ordered RhAl0.625Ga0.375 (P1), P1 order with 58% unlike pairs / PET-OMAD-S+D3(BJ) (machine-learned potential) / volume 13.2 Å³/atom